Simulation summary

- ZrAuCu<sub>4</sub> (F-43m), neutral Au vacancy (VAu), 24-atom supercell, referenced to the pure elements: r2SCAN energy of formation 2.75 eV